Calculated properties

Bi2 Ca1 Te4 (R-3m) by hybrid DFT (HSE06) -> calculated least direct gap 1.41 eV